Relaxed structures from a DFT study of interstitial O near the interface of HfSiO4 on Si(001)

They can include metastable forms and reference structures, such as a clean host or a free molecule. Learned potentials proposed many of the starting structures, and made any amorphous part.

A periodic cell (H4Hf19O89Si123, charge -2), relaxed in r2SCAN:
235
Lattice="10.8885 0 0 0 10.8885 0 -1.2979 0.0441 32.6726" pbc="T T T"
O 9.244 1.439 0.142
O 3.509 6.697 0.096
O 1.063 4.033 0.188
O 5.051 2.349 0.395
Si 4.804 5.692 0.415
Si 0.164 5.346 0.531
Si 5.647 10.209 0.461
Si 8.1 2.518 0.634
Si 2.098 2.841 0.617
Si 10.309 0.327 0.71
Si 7.4 8.59 0.67
Si 2.552 7.878 0.778
Si 4.206 3.542 1.26
Si 6.169 1.462 1.417
Si 9.277 4.206 1.781
Si 6.365 6.84 1.84
Si 3.853 9.504 1.869
Si 9.131 9.576 1.915
Si 0.987 1.407 2.063
Si 1.092 6.749 2.151
Si 7.825 5.487 3.13
Si 7.727 0.116 3.163
Si 5.168 2.683 3.218
Si 2.585 5.302 3.224
Si 10.52 8.202 3.236
Si 2.442 10.88 3.219
Si 10.549 2.864 3.323
Si 5.086 8.141 3.341
Si 6.501 4.108 4.545
Si 3.76 1.389 4.591
Si 9.147 1.408 4.56
Si 1.09 4.165 4.638
Si 9.149 6.837 4.576
Si 1.041 9.548 4.583
Si 6.497 9.575 4.591
Si 3.714 6.779 4.653
Si 10.563 0.071 5.908
Si 10.546 5.489 5.944
Si 5.115 0.023 5.954
Si 2.389 2.735 5.971
Si 7.843 2.769 5.952
Si 5.149 5.463 5.952
Si 2.392 8.197 5.974
Si 7.814 8.195 5.962
Si 1.035 1.376 7.336
Si 6.481 1.398 7.3
Si 3.783 4.096 7.301
Si 9.207 4.121 7.327
Si 1.015 6.843 7.311
Si 6.488 6.818 7.347
Si 3.756 9.562 7.338
Si 9.22 9.567 7.273
Si 7.852 0.025 8.639
Si 2.407 5.474 8.637
Si 2.403 0.03 8.708
Si -0.32 2.754 8.688
Si 5.14 2.755 8.668
Si 7.854 5.465 8.711
Si -0.324 8.214 8.659
Si 5.119 8.191 8.696
Si 3.794 1.407 10.031
Si 9.183 1.381 10.027
Si 1.073 4.124 10.025
Si 3.739 6.822 10.042
Si 9.22 6.86 10.039
Si 6.511 9.56 10.036
Si 6.48 4.101 10.064
Si 1.035 9.537 10.051
Si -0.345 0.015 11.374
Si 5.157 0.049 11.387
Si 7.82 2.712 11.421
Si 2.467 2.79 11.386
Si -0.283 5.502 11.371
Si 5.112 5.479 11.408
Si 2.392 8.176 11.428
Si 7.86 8.199 11.422
Si 1.079 1.385 12.631
Si 9.223 4.124 12.665
Si 3.807 9.563 12.72
Si 3.806 4.128 12.831
Si 1.044 6.815 12.827
Si 6.472 6.836 12.766
Si 9.209 9.566 12.802
Si 6.464 1.365 12.851
Si -0.249 2.765 13.93
Si 2.419 0.048 14.007
Si 7.833 5.408 14.049
Si 5.15 8.254 14.141
Si 5.133 2.756 14.248
Si 2.447 5.485 14.206
Si -0.342 8.186 14.172
Si 7.83 10.875 14.213
Si 9.302 1.459 15.3
Si 1.038 4.043 15.423
Si 9.071 6.831 15.44
Si 1.134 9.575 15.415
Si 3.648 1.385 15.51
Si 6.585 4.082 15.588
Si 3.841 6.88 15.552
Si 6.506 9.501 15.688
Si -0.143 0.209 16.618
Si -0.513 5.309 16.587
Si 5.608 5.888 16.722
Si 8.346 2.976 16.803
Si 2.728 8.535 16.825
Si 4.885 10.797 16.825
Si 2.002 2.453 16.893
Si 7.308 7.553 16.897
O 9.348 4.213 17.265
O 0.884 1.288 17.395
O 3.839 9.648 17.545
H 9.965 10.357 17.639
O 0.314 6.184 17.682
O 5.355 0.825 18.113
O 8.206 2.05 18.114
H 5.234 5.54 18.115
O 2.074 8.208 18.295
O 2.378 2.984 18.379
O 7.623 7.545 18.514
Hf 0.584 7.165 19.317
O 3.156 0.645 19.631
Si 4.789 1 19.611
O -0.299 0.452 19.849
O 9.924 8.567 19.778
Hf 3.201 9.415 19.886
Hf 8.849 1.723 19.961
Hf 1.521 2.094 19.984
O 9.813 5.885 20.014
O 4.157 7.73 20.1
O 5.098 2.447 20.235
O -0.11 3.264 20.152
O 7.522 0.385 20.301
O 4.337 5.043 20.258
O 1.948 6.247 20.331
Hf 8.243 7.292 20.372
O 1.281 9.217 20.356
O 8.327 3.636 20.455
Si -0.219 9.843 20.52
O 5.214 10.539 20.474
Si 9.715 4.389 20.726
Si 3.519 6.365 20.745
Si 4.249 3.616 21.019
O 2.708 3.167 21.099
O 7.619 8.995 21.28
Si 6.635 10.366 21.448
O 7.056 6.229 21.657
O 1.403 0.948 21.897
O 9.354 1.66 22.108
O 3.186 9.763 22.054
O -0.614 9.904 22.081
O 9.962 4.73 22.3
O 3.63 6.561 22.324
O 9.308 7.363 22.35
O 4.92 3.876 22.504
O 5.757 9.254 22.607
Si 2.687 0.297 22.725
O 6.937 0.578 22.653
O 3.859 1.352 22.922
Si 8.046 1.672 23.13
Si 9.672 6.038 23.225
Hf 7.366 8.014 23.21
Hf -0.161 0.389 23.335
Hf 6.563 5.039 23.344
Hf 4.146 8.198 23.32
O 7.372 3.121 23.364
O 5.754 6.974 23.9
O 2.109 7.987 24.026
O 8.263 5.909 24.061
O 1.874 10.899 24.112
Hf 4.602 2.679 24.214
O 0.063 6.185 24.172
O 8.931 1.003 24.361
O 7.873 9.153 24.665
Si 1.363 6.812 24.882
O 5.73 1.309 25.006
O -0.214 10.02 24.959
O 4.019 9.228 25.13
O 5.642 4.385 25.154
O 2.45 5.647 25.199
O 3.026 3.101 25.318
Hf 1.786 9.42 25.75
Hf 8.898 10.325 25.828
Si 2.552 4.378 26.207
O 0.974 7.67 26.196
Si 5.946 1.1 26.577
Si 4.562 9.271 26.668
O 7.479 0.686 26.927
O 1.102 4.255 26.94
O -1.01 1.158 26.972
O 5.703 8.18 27.02
O 5.079 10.737 27.054
Hf 5.752 4.431 27.233
O 1.225 10.615 27.228
O 5.64 2.498 27.281
O 3.625 4.61 27.419
O 9.025 9.17 27.42
O 3.174 9.079 27.458
O 7.691 4.714 27.677
Si 0.25 0.766 27.862
O 1.19 1.997 28.424
O 5.226 6.156 28.583
Si 5.835 7.663 28.585
Hf 8.448 1.099 28.7
Hf 0.657 4.082 28.802
O 9.621 3.208 28.863
Si 8.713 4.614 28.936
Si 8.512 8.888 28.926
O -0.856 5.612 29.031
O 7.415 7.681 28.973
O 3.616 0.832 29.073
O -0.556 0.304 29.22
O 5.325 3.848 29.5
O 4.926 8.583 29.519
O 7.863 10.267 29.463
Si 2.39 1.679 29.604
Hf 3.722 5.065 29.701
O 1.658 5.697 29.655
Hf 3.347 9.768 29.708
O 7.221 2.113 29.762
O 2.483 3.298 29.896
O -1.065 8.506 29.854
O 1.613 8.738 29.908
O 7.785 4.606 30.263
Si 6.62 3.456 30.41
Hf 0.219 7.014 30.452
O 1.665 0.585 30.574
Hf 0.217 10.083 30.799
O 4.044 5.548 31.516
O 3.828 10.104 31.577
O -0.97 6.155 31.744
O 6.24 3.307 31.942
H 1.002 2.189 32
H 6.528 8.196 31.981
O 0.452 8.428 32.084
O -1.052 10.782 32.062

A periodic cell (H4Hf19O89Si123, charge -2), relaxed in r2SCAN:
235
Lattice="10.8885 0 0 0 10.8885 0 -1.2979 0.0441 32.6726" pbc="T T T"
O 1.182 3.939 0.006
O 9.152 1.605 0.21
Si 0.243 5.22 0.472
Si 4.774 5.784 0.46
Si 5.625 10.123 0.464
Si 10.225 0.488 0.648
Si 7.436 8.566 0.639
Si 7.811 2.68 0.73
Si 2.25 2.913 0.753
Si 2.55 7.946 0.755
O 6.491 3.703 1.403
Si 6.494 1.024 1.746
Si 9.328 4.196 1.722
Si 6.434 6.833 1.836
Si 9.192 9.588 1.843
Si 3.742 4.229 1.92
Si 3.833 9.53 1.89
Si 1.026 1.406 2.02
Si 1.101 6.73 2.068
Si 5.548 2.98 2.649
Si 7.932 5.516 3.12
Si 10.578 8.219 3.203
Si 2.525 0.09 3.26
Si 10.582 2.861 3.266
Si 5.13 8.151 3.302
Si 7.854 10.839 3.306
Si 2.456 5.449 3.44
Si 3.946 1.573 4.451
Si 6.57 4.104 4.488
Si 1.115 9.574 4.538
Si 9.215 1.428 4.572
Si 9.209 6.87 4.563
Si 1.056 4.084 4.719
Si 3.816 6.837 4.717
Si 6.482 9.526 4.671
Si 5.095 0.088 5.907
Si 10.616 0.05 5.899
Si 2.47 2.676 5.949
Si 7.865 2.77 5.937
Si 5.215 5.418 5.94
Si 10.562 5.507 5.963
Si 2.42 8.227 5.985
Si 7.863 8.171 5.992
Si 1.074 1.376 7.327
Si 6.504 1.391 7.282
Si 3.803 4.089 7.288
Si 9.224 4.118 7.326
Si 1.053 6.849 7.315
Si 3.798 9.592 7.325
Si 9.253 9.573 7.278
Si 6.521 6.792 7.353
Si 7.875 0.031 8.633
Si 2.442 5.473 8.632
Si 2.424 0.025 8.707
Si -0.294 2.748 8.677
Si 5.167 2.754 8.656
Si 7.881 5.451 8.725
Si -0.296 8.214 8.663
Si 5.145 8.19 8.679
Si 3.821 1.406 10.024
Si 9.206 1.382 10.023
Si 1.099 4.121 10.013
Si 3.768 6.824 10.036
Si 9.248 6.855 10.04
Si 6.539 9.554 10.025
Si 6.499 4.09 10.07
Si 1.061 9.534 10.055
Si 5.181 0.041 11.377
Si 7.84 2.703 11.423
Si 2.489 2.786 11.377
Si -0.258 5.493 11.366
Si 5.133 5.475 11.406
Si 2.416 8.17 11.428
Si 7.881 8.194 11.417
Si -0.325 10.901 11.371
Si 1.099 1.383 12.624
Si 9.242 4.12 12.661
Si 3.828 9.561 12.715
Si 6.48 1.356 12.848
Si 3.823 4.124 12.826
Si 1.063 6.809 12.823
Si 6.49 6.833 12.763
Si 9.227 9.562 12.799
Si -0.233 2.759 13.925
Si 2.436 0.044 14.001
Si 7.849 5.404 14.044
Si 5.164 8.249 14.141
Si 5.145 2.747 14.243
Si 2.462 5.477 14.204
Si -0.326 8.178 14.167
Si 7.844 10.866 14.213
Si 9.317 1.452 15.294
Si 1.051 4.035 15.421
Si 9.084 6.824 15.438
Si 1.149 9.57 15.407
Si 3.66 1.378 15.51
Si 3.853 6.873 15.55
Si 6.598 4.074 15.579
Si 6.518 9.495 15.691
Si -0.13 0.201 16.612
Si -0.505 5.298 16.584
Si 5.619 5.876 16.717
Si 8.355 2.966 16.795
Si 2.733 8.525 16.823
Si 4.891 10.788 16.827
Si 2.01 2.446 16.892
Si 7.317 7.543 16.894
O 9.357 4.202 17.26
O 0.893 1.279 17.396
O 3.844 9.638 17.543
H 9.976 10.341 17.627
O 0.319 6.172 17.682
O 5.351 0.819 18.116
O 8.203 2.04 18.104
H 5.246 5.526 18.11
O 2.069 8.202 18.29
O 2.38 2.981 18.377
O 7.62 7.529 18.512
Hf 0.577 7.157 19.315
O 3.146 0.635 19.625
Si 4.777 0.992 19.612
O -0.317 0.44 19.839
O 9.91 8.553 19.774
Hf 3.192 9.405 19.887
Hf 8.835 1.711 19.955
Hf 1.51 2.085 19.975
O 9.805 5.874 20.012
O -0.122 3.252 20.147
O 4.149 7.719 20.091
O 5.084 2.435 20.244
O 7.508 0.372 20.295
O 4.329 5.031 20.267
O 1.941 6.24 20.328
O 1.268 9.208 20.348
O 8.315 3.626 20.448
Hf 8.23 7.274 20.373
Si -0.234 9.832 20.511
O 5.199 10.526 20.471
Si 9.704 4.377 20.723
Si 3.512 6.358 20.743
Si 4.233 3.603 21.027
O 2.69 3.158 21.095
O 7.597 8.979 21.275
Si 6.619 10.352 21.442
O 7.036 6.217 21.661
O 1.382 0.937 21.884
O 9.334 1.65 22.101
O 3.171 9.757 22.051
O -0.633 9.891 22.071
O 9.948 4.718 22.298
O 3.617 6.564 22.321
O 9.289 7.348 22.349
O 4.894 3.862 22.518
O 6.916 0.566 22.646
O 5.736 9.24 22.606
Si 2.666 0.293 22.715
O 3.827 1.357 22.921
Si 8.026 1.659 23.122
Si 9.651 6.023 23.224
Hf 7.341 7.992 23.201
Hf -0.182 0.376 23.325
Hf 4.128 8.19 23.33
O 7.355 3.106 23.368
Hf 6.537 5.019 23.358
O 5.73 6.962 23.907
O 2.084 7.98 24.02
O 8.243 5.892 24.06
O 1.85 10.889 24.099
Hf 4.561 2.672 24.237
O 0.039 6.177 24.175
O 8.909 0.981 24.348
O 7.846 9.132 24.657
Si 1.338 6.809 24.881
O -0.237 10 24.947
O 5.668 1.264 24.999
O 5.61 4.37 25.159
O 2.427 5.645 25.201
O 3.987 9.213 25.155
O 2.98 3.099 25.335
Hf 1.763 9.417 25.735
Hf 8.871 10.304 25.811
Si 2.511 4.382 26.218
O 0.952 7.67 26.194
Si 5.907 1.076 26.57
Si 4.524 9.256 26.695
O 7.448 0.67 26.901
O -1.04 1.16 26.936
O 1.054 4.278 26.943
O 5.658 8.158 27.05
O 5.052 10.719 27.091
O 5.586 2.483 27.248
O 1.245 10.684 27.158
Hf 5.699 4.415 27.263
O 3.58 4.617 27.433
O 8.995 9.148 27.406
O 3.138 9.072 27.49
O 7.629 4.712 27.728
Si 0.231 0.78 27.814
O 1.128 2.022 28.42
O 5.173 6.157 28.643
Si 5.801 7.654 28.617
Hf 8.431 1.079 28.666
Hf 0.601 4.111 28.805
O 9.579 3.198 28.872
Si 8.486 8.874 28.916
Si 8.654 4.59 28.986
O 7.386 7.669 28.985
O 3.502 0.831 29.093
O -0.919 5.603 29.069
O -0.563 0.26 29.154
O 7.84 10.256 29.444
O 5.27 3.827 29.46
Si 2.291 1.699 29.624
O 1.626 5.732 29.642
O 4.91 8.59 29.558
O 7.153 2.082 29.658
Hf 3.675 5.049 29.74
Hf 3.332 9.77 29.714
O 2.412 3.316 29.91
O -1.094 8.505 29.852
O 1.588 8.796 29.947
O 7.724 4.527 30.315
Si 6.543 3.374 30.391
Hf 0.207 7.05 30.46
O 1.538 0.704 30.663
Hf 0.146 10.143 30.816
O 3.951 5.403 31.597
O 3.817 10.204 31.578
O -0.936 6.133 31.744
O 6.046 3.12 31.856
H 6.572 8.161 31.956
O -1.177 10.909 31.976
O 0.367 8.499 32.111
H 1.731 2.282 32.366
O 2.284 6.931 32.667

A periodic cell (H4Hf19O89Si123, charge -2), relaxed in r2SCAN:
235
Lattice="10.8885 0 0 0 10.8885 0 -1.2979 0.0441 32.6726" pbc="T T T"
O 1.063 3.9 0
O 9.319 1.49 0.109
O 3.721 6.761 0.065
Si 0.187 5.228 0.452
Si 5.623 10.235 0.465
Si 8.088 2.501 0.58
Si 4.97 5.49 0.603
Si 10.343 0.361 0.702
Si 2.685 7.836 0.715
Si 7.401 8.639 0.663
Si 2.172 2.935 0.771
O 6.015 4.092 1.127
Si 6.486 1.228 1.71
Si 9.255 4.215 1.719
Si 6.412 6.899 1.86
Si 3.823 9.55 1.866
Si 9.138 9.614 1.897
Si 3.507 4.3 2.021
Si 1.075 6.771 2.026
Si 1.024 1.409 2.071
Si 5.452 3.195 2.481
Si 7.903 5.574 3.128
Si 10.557 8.242 3.202
Si 7.788 0.05 3.297
Si 2.529 0.088 3.282
Si 10.535 2.874 3.267
Si 5.099 8.195 3.311
Si 2.303 5.521 3.531
Si 6.509 4.129 4.418
Si 3.951 1.575 4.463
Si 1.087 9.593 4.544
Si 9.175 1.459 4.588
Si 9.21 6.88 4.57
Si 3.767 6.882 4.721
Si 6.439 9.577 4.668
Si 0.973 4.091 4.766
Si 5.051 0.095 5.941
Si 10.583 0.068 5.9
Si 2.443 2.68 5.936
Si 7.793 2.802 5.908
Si 5.17 5.439 5.908
Si 10.505 5.515 6.01
Si 7.835 8.199 5.964
Si 2.38 8.253 6.006
Si 1.042 1.394 7.324
Si 6.467 1.412 7.284
Si 3.77 4.107 7.272
Si 9.146 4.132 7.335
Si 6.483 6.814 7.325
Si 1.02 6.863 7.329
Si 9.221 9.587 7.274
Si 3.757 9.604 7.353
Si 7.845 0.048 8.627
Si 2.414 5.484 8.632
Si 2.384 0.046 8.718
Si -0.34 2.763 8.666
Si 5.13 2.775 8.653
Si 7.825 5.479 8.727
Si -0.331 8.23 8.667
Si 5.112 8.196 8.68
Si 3.787 1.426 10.025
Si 9.176 1.393 10.022
Si 1.061 4.132 10.004
Si 3.741 6.83 10.039
Si 9.21 6.871 10.038
Si 6.508 9.567 10.018
Si 6.457 4.109 10.072
Si 1.026 9.549 10.06
Si -0.356 0.027 11.375
Si 5.15 0.055 11.372
Si 7.81 2.718 11.417
Si 2.454 2.802 11.376
Si -0.29 5.507 11.361
Si 5.099 5.486 11.415
Si 2.388 8.182 11.425
Si 7.85 8.211 11.416
Si 1.072 1.394 12.627
Si 9.215 4.131 12.657
Si 3.802 9.572 12.712
Si 6.453 1.368 12.843
Si 3.79 4.135 12.83
Si 1.036 6.819 12.819
Si 6.464 6.844 12.763
Si 9.198 9.575 12.8
Si -0.258 2.772 13.925
Si 2.412 0.054 14
Si 7.825 5.413 14.043
Si 5.142 8.262 14.137
Si 5.12 2.758 14.241
Si 2.433 5.489 14.204
Si -0.35 8.19 14.164
Si 7.819 10.88 14.21
Si 9.293 1.463 15.294
Si 1.03 4.043 15.422
Si 9.065 6.832 15.433
Si 1.128 9.577 15.406
Si 3.642 1.384 15.508
Si 3.833 6.883 15.543
Si 6.577 4.082 15.58
Si 6.5 9.502 15.686
Si -0.152 0.209 16.608
Si -0.523 5.308 16.582
Si 5.599 5.888 16.713
Si 8.338 2.976 16.801
Si 2.72 8.534 16.818
Si 4.879 10.795 16.821
Si 1.995 2.45 16.889
Si 7.303 7.55 16.892
O 9.334 4.217 17.261
O 0.875 1.286 17.387
O 3.832 9.645 17.538
H 9.953 10.354 17.626
O 0.307 6.183 17.674
O 5.352 0.819 18.109
O 8.202 2.049 18.111
H 5.221 5.539 18.105
O 2.067 8.203 18.287
O 2.376 2.975 18.375
O 7.619 7.531 18.508
Hf 0.585 7.153 19.314
O 3.156 0.632 19.628
Si 4.789 0.988 19.61
O -0.299 0.436 19.841
O 9.922 8.551 19.771
Hf 3.2 9.401 19.883
Hf 8.851 1.709 19.956
Hf 1.523 2.083 19.983
O 9.815 5.868 20.01
O -0.11 3.249 20.146
O 4.158 7.714 20.077
O 5.099 2.431 20.24
O 7.526 0.367 20.293
O 4.346 5.024 20.261
O 1.955 6.229 20.315
Hf 8.241 7.27 20.365
O 1.28 9.199 20.355
O 8.327 3.621 20.458
Si -0.22 9.827 20.513
O 5.217 10.523 20.465
Si 9.718 4.373 20.725
Si 3.525 6.351 20.731
Si 4.252 3.6 21.026
O 2.708 3.157 21.096
O 7.616 8.974 21.269
Si 6.638 10.346 21.438
O 7.054 6.212 21.655
O 1.406 0.932 21.89
O 3.192 9.75 22.046
O 9.357 1.644 22.102
O -0.616 9.887 22.073
O 9.971 4.715 22.298
O 3.632 6.558 22.308
O 9.307 7.345 22.342
O 4.918 3.857 22.513
O 6.942 0.553 22.645
O 5.756 9.233 22.599
Si 2.694 0.286 22.715
O 3.86 1.348 22.911
Si 8.05 1.647 23.124
Si 9.672 6.022 23.22
Hf 7.362 7.985 23.196
Hf -0.152 0.367 23.327
Hf 4.15 8.18 23.32
O 7.369 3.089 23.374
Hf 6.559 5.012 23.356
O 5.75 6.952 23.897
O 2.112 7.974 24.016
O 8.264 5.887 24.055
O 1.885 10.88 24.101
Hf 4.605 2.654 24.232
O 0.058 6.182 24.172
O 8.937 0.97 24.349
O 7.873 9.117 24.657
Si 1.366 6.799 24.874
O -0.202 9.987 24.945
O 5.697 1.231 24.996
O 4.03 9.193 25.149
O 5.639 4.361 25.153
O 2.45 5.629 25.178
O 3.02 3.086 25.319
Hf 1.808 9.402 25.736
Hf 8.906 10.287 25.806
Si 2.548 4.37 26.201
O 0.993 7.657 26.194
Si 5.942 1.056 26.568
Si 4.576 9.227 26.688
O 7.488 0.66 26.896
O -0.995 1.126 26.943
O 1.091 4.255 26.924
O 5.706 8.123 27.044
O 5.105 10.688 27.096
O 5.605 2.465 27.232
O 1.29 10.659 27.165
Hf 5.715 4.4 27.258
O 3.614 4.617 27.412
O 9.036 9.143 27.408
O 3.19 9.05 27.484
O 7.657 4.685 27.709
Si 0.277 0.753 27.825
O 1.168 2.003 28.417
Si 5.857 7.63 28.615
Hf 8.481 1.051 28.656
O 5.219 6.139 28.662
Hf 0.641 4.089 28.786
O 9.614 3.168 28.855
Si 8.541 8.856 28.92
Si 8.69 4.562 28.957
O -0.885 5.572 29.045
O 7.445 7.647 28.98
O 3.539 0.832 29.086
O -0.511 0.24 29.174
O 5.29 3.799 29.451
O 7.897 10.235 29.46
Si 2.328 1.694 29.628
O 7.182 2.057 29.619
O 1.654 5.711 29.639
O 4.985 8.589 29.552
Hf 3.41 9.768 29.694
Hf 3.707 5.047 29.78
O -1.027 8.482 29.838
O 2.442 3.308 29.906
O 1.668 8.815 29.904
Si 6.578 3.353 30.344
O 7.758 4.502 30.289
Hf 0.232 7.003 30.461
O 1.575 0.722 30.684
Hf 0.251 10.096 30.803
O 4 5.323 31.617
O 3.856 10.238 31.567
O -0.97 6.119 31.717
O 6.147 3.054 31.833
H 6.541 8.262 31.973
O 0.499 8.391 32.059
O -1.04 10.741 32.074
H 1.721 2.343 32.41

A periodic cell (H4Hf19O89Si123), relaxed in r2SCAN:
235
Lattice="10.8885 0 0 0 10.8885 0 -1.2979 0.0441 32.6726" pbc="T T T"
O 1.223 3.929 0.064
O 3.604 6.798 0.093
O 9.183 1.446 0.162
Si 0.356 5.281 0.437
Si 4.831 5.739 0.443
Si 8.317 2.782 0.493
Si 5.581 10.192 0.473
Si 7.401 8.622 0.633
Si 10.305 0.364 0.689
Si 2.581 7.936 0.731
Si 2.279 2.868 0.763
O 6.964 2.397 1.259
Si 9.469 4.29 1.754
Si 6.443 6.837 1.81
Si 3.836 4.116 1.934
Si 3.84 9.493 1.913
Si 9.154 9.563 1.88
Si 6.244 1.103 1.95
Si 1.022 1.396 2.047
Si 1.14 6.757 2.065
Si 7.871 5.441 3.094
Si 10.519 8.143 3.213
Si 5.02 2.604 3.302
Si 10.58 2.835 3.304
Si 5.111 8.098 3.315
Si 2.417 10.847 3.254
Si 7.811 10.851 3.325
Si 2.486 5.407 3.394
Si 6.52 4.024 4.505
Si 9.186 1.41 4.601
Si 9.151 6.787 4.575
Si 1.03 9.486 4.583
Si 3.671 1.329 4.699
Si 1.058 4.086 4.713
Si 3.797 6.79 4.726
Si 6.462 9.481 4.671
Si 10.571 0.012 5.926
Si 7.843 2.738 5.973
Si 5.195 5.387 5.959
Si 10.54 5.469 5.975
Si 7.833 8.126 6.001
Si 2.389 8.168 6.001
Si 5.1 10.872 6.001
Si 2.361 2.693 6.068
Si 6.484 1.362 7.321
Si 3.794 4.067 7.33
Si 1.021 6.81 7.338
Si 9.217 9.528 7.297
Si 1.003 1.324 7.388
Si 9.205 4.089 7.35
Si 6.497 6.758 7.375
Si 3.748 9.521 7.375
Si -0.34 2.717 8.722
Si 5.144 2.719 8.692
Si 2.413 5.443 8.66
Si 7.862 5.427 8.744
Si 5.119 8.142 8.714
Si -0.321 8.182 8.683
Si 2.394 10.879 8.741
Si 7.849 10.876 8.659
Si 1.074 4.088 10.039
Si 6.509 9.52 10.05
Si 9.169 1.344 10.054
Si 3.793 1.373 10.052
Si 6.481 4.064 10.089
Si 3.738 6.788 10.067
Si 9.225 6.828 10.061
Si 1.031 9.501 10.081
Si 7.815 2.676 11.444
Si 2.467 2.76 11.4
Si 5.113 5.447 11.424
Si -0.278 5.469 11.386
Si 2.391 8.143 11.45
Si 7.861 8.168 11.437
Si -0.348 10.873 11.394
Si 5.157 10.9 11.4
Si 1.076 1.359 12.642
Si 9.22 4.095 12.675
Si 3.803 9.535 12.733
Si 3.804 4.101 12.843
Si 1.043 6.785 12.842
Si 6.47 6.809 12.778
Si 9.206 9.538 12.816
Si 6.458 1.332 12.865
Si -0.253 2.74 13.939
Si 2.417 0.025 14.014
Si 7.833 5.383 14.056
Si 2.447 5.459 14.218
Si -0.343 8.159 14.179
Si 5.147 8.226 14.15
Si 7.829 10.849 14.224
Si 5.13 2.73 14.255
Si 9.297 1.437 15.308
Si 1.032 4.022 15.426
Si 9.069 6.807 15.443
Si 1.129 9.553 15.415
Si 3.646 1.364 15.511
Si 6.582 4.061 15.59
Si 3.838 6.856 15.562
Si 6.503 9.478 15.689
Si -0.147 0.187 16.622
Si -0.512 5.294 16.596
Si 5.607 5.864 16.727
Si 8.342 2.962 16.805
Si 2.723 8.519 16.826
Si 4.885 10.778 16.822
Si 1.998 2.434 16.888
Si 7.304 7.534 16.892
O 9.345 4.197 17.263
O 0.885 1.267 17.384
O 3.836 9.633 17.529
H 9.963 10.331 17.641
O 0.319 6.173 17.679
O 5.357 0.808 18.101
O 8.191 2.039 18.111
H 5.239 5.511 18.119
O 2.061 8.206 18.29
O 2.373 2.981 18.364
O 7.621 7.54 18.502
Hf 0.578 7.165 19.317
O 3.153 0.645 19.614
Si 4.786 1 19.598
O -0.31 0.458 19.84
O 9.914 8.571 19.768
Hf 3.191 9.42 19.889
Hf 8.842 1.73 19.96
Hf 1.517 2.1 19.977
O 9.808 5.889 20.006
O -0.115 3.267 20.143
O 4.156 7.738 20.071
O 5.093 2.456 20.202
O 4.33 5.057 20.229
O 7.517 0.392 20.301
O 1.944 6.259 20.334
O 1.27 9.22 20.349
Hf 8.245 7.3 20.36
O 8.323 3.643 20.458
Si -0.229 9.849 20.509
O 5.207 10.545 20.471
Si 9.716 4.394 20.723
Si 3.52 6.38 20.727
Si 4.247 3.627 20.981
O 2.708 3.174 21.081
O 7.604 8.996 21.271
Si 6.627 10.371 21.44
O 7.049 6.24 21.647
O 1.397 0.953 21.881
O 3.179 9.763 22.047
O 9.348 1.67 22.108
O -0.624 9.913 22.072
O 9.974 4.739 22.295
O 3.643 6.585 22.306
O 9.307 7.369 22.341
O 4.925 3.89 22.464
O 5.747 9.258 22.61
Si 2.68 0.3 22.705
O 6.927 0.577 22.651
O 3.857 1.352 22.892
Si 8.033 1.675 23.123
Si 9.677 6.046 23.219
Hf 7.359 8.011 23.192
Hf -0.167 0.404 23.311
Hf 6.568 5.049 23.308
Hf 4.145 8.202 23.326
O 7.35 3.118 23.363
O 5.752 6.977 23.899
O 8.262 5.908 24.045
O 2.092 8.021 24.004
O 1.871 10.918 24.098
Hf 4.604 2.689 24.154
O 0.063 6.201 24.178
O 8.92 0.996 24.35
O 7.866 9.133 24.666
Si 1.372 6.835 24.863
O -0.208 10.023 24.948
O 5.722 1.334 24.984
O 5.625 4.408 25.125
O 2.493 5.69 25.161
O 3.985 9.234 25.165
O 3.049 3.127 25.287
Hf 1.766 9.449 25.721
Hf 8.89 10.316 25.79
Si 2.584 4.414 26.156
O 1.009 7.683 26.197
Si 5.948 1.137 26.547
Si 4.548 9.331 26.688
O 7.466 0.662 26.89
O -1.023 1.195 26.932
O 1.12 4.302 26.865
O 5.707 8.266 27.068
O 5.034 10.817 27.053
Hf 5.759 4.483 27.158
O 1.232 10.654 27.212
O 5.732 2.549 27.267
O 3.634 4.633 27.403
O 9.027 9.203 27.421
O 3.19 9.129 27.531
O 7.702 4.847 27.554
Si 0.244 0.811 27.81
O 1.174 2.052 28.378
Hf 8.445 1.127 28.629
O 5.204 6.215 28.602
Si 5.829 7.715 28.615
O 9.649 3.342 28.734
Hf 0.675 4.16 28.715
Si 8.752 4.75 28.784
O -0.811 5.745 28.918
Si 8.499 8.939 28.917
O 7.409 7.729 29.005
O 3.568 0.866 29.093
O -0.563 0.356 29.18
O 7.853 10.325 29.449
O 5.354 3.894 29.455
Si 2.336 1.733 29.577
O 1.703 5.777 29.593
O 4.936 8.619 29.596
O 7.313 2.208 29.735
Hf 3.735 5.08 29.68
Hf 3.356 9.799 29.669
O 2.468 3.348 29.864
O -1.076 8.569 29.856
O 1.603 8.812 29.892
O 7.835 4.754 30.12
Si 6.708 3.582 30.289
Hf 0.25 7.079 30.341
O 1.576 0.725 30.608
Hf 0.197 10.152 30.763
O 3.984 5.372 31.587
O 3.778 10.224 31.597
O -0.823 6.109 31.676
O 6.394 3.503 31.842
H 6.523 8.257 31.937
O -1.086 10.821 32.039
O 0.468 8.48 32.063
H 1.699 2.2 32.359
